With r2SCAN, we obtain for LiBF4 (C2221) a net magnetic moment μ of 0.00 Bohr magnetons per atom.

Calculations on Pb3Th2Cl14 (C2) with PBE yield a net magnetic moment μ of 0.00 Bohr magnetons per atom.